Computed values

At the r2SCAN level, NiIn3 in Cmcm shows an ε″ (interband, 0.5 eV) of 53, an ε″ (interband, 0.75 eV) of 60, an ε″ (interband, 1 eV) of 65, an ε″ (interband, 1.25 eV) of 54, an ε″ (interband, 1.5 eV) of 40 and an ε″ (interband, 2 eV) of 30.

At the r2SCAN level, VNi5Ga4 in P4/mmm shows an ε″ (interband, 3 eV) of 11 and an ε″ (interband, 5 eV) of 9.6.